With r²SCAN+D3(BJ)+SOC, we obtain for Al4SbN3 [No. 8] (remark: doubtful: it includes the strain energy of another functional's geometry) an alloy formation enthalpy from the P63mc parent compounds AlN and AlSb of 524.5 meV per atom.